DFT results

Within r2SCAN+rVV10, Hg5Re2O10 (P21/c) is found to have a density of 8.77 g/cm³, an energy above competing phases of -30 meV/atom and a cohesive energy of 3.98 eV/atom.
Within r²SCAN, Ga2 Lu1 Ni1 (#63) is found to have a density of 9.55 g/cm³, an energy above competing phases of -43 meV/atom, a cohesive energy of 4.35 eV/atom and a states at Fermi level of 0.33 per eV per atom.
Within rev-vdW-DF2, As2 Cu4 Sr1 (#166) is found to have a density of 6.88 g/cm³, an energy above competing phases of 40 meV/atom and a states at Fermi level of 0.21 per eV per atom.
Ag2 F7 Hf1 (#63) was studied in r²SCAN, where its density equals 5.84 g/cm³, its energy above competing phases equals 107 meV/atom and its cohesive energy equals 4.41 eV/atom.
Within r²SCAN, CuHg2BS4 (I-4) is found to have a density of 6.50 g/cm³ and an energy above competing phases of 28 meV/atom.
Cu3 Mg2 Zn1 (#166) was studied in r²SCAN, where its density equals 5.84 g/cm³, its energy above competing phases equals -6 meV/atom, its cohesive energy equals 2.94 eV/atom and its states at Fermi level equals 0.36 per eV per atom.
Au4 Sn4 Sr3 (#71) was studied in r²SCAN, where its density equals 8.95 g/cm³, its energy above competing phases equals 76 meV/atom, its cohesive energy equals 3.55 eV/atom and its states at Fermi level equals 0.43 per eV per atom.
Co1 Ge8 Sc4 (#25) was studied in r²SCAN, where its density equals 5.90 g/cm³, its energy above competing phases equals 39 meV/atom, its cohesive energy equals 4.53 eV/atom and its states at Fermi level equals 0.41 per eV per atom.
Within r2SCAN+rVV10, Ag2 Cd1 S3 Se1 Sn1 (#8) is found to have a density of 5.18 g/cm³, an energy above competing phases of 23 meV/atom and a cohesive energy of 3.28 eV/atom.
Within r²SCAN, O6 Si2 Ti1 (#5) is found to have a density of 2.59 g/cm³, an energy above competing phases of 52 meV/atom and a cohesive energy of 6.50 eV/atom.
Within r²SCAN, Hf1 N2 Ti3 (#38) is found to have a density of 7.42 g/cm³, an energy above competing phases of 30 meV/atom, a cohesive energy of 6.40 eV/atom and a states at Fermi level of 0.45 per eV per atom.
O8 Si1 Ti3 (#215) was studied in r²SCAN, where its density equals 4.59 g/cm³, its energy above competing phases equals 166 meV/atom and its cohesive energy equals 6.54 eV/atom.
Cu1 Ga3 Tb3 (#12) was studied in r²SCAN, where its density equals 8.16 g/cm³, its energy above competing phases equals 14 meV/atom and its states at Fermi level equals 0.43 per eV per atom.
Within r²SCAN, Gd6WO12 (R-3) is found to have a density of 8.18 g/cm³, an energy above competing phases of -19 meV/atom and a cohesive energy of 7.00 eV/atom.
Within r²SCAN, C1 Hf1 In1 Nb1 (#186) is found to have a density of 9.98 g/cm³, an energy above competing phases of 2 meV/atom and a states at Fermi level of 0.28 per eV per atom.
Within r²SCAN, ε-titanium monoxide is found to have a density of 5.14 g/cm³, an energy above competing phases of -73 meV/atom and a states at Fermi level of 0.09 per eV per atom. As measured, TiO (phase not stated) has a density of 4.888 g/cm³ (298 K).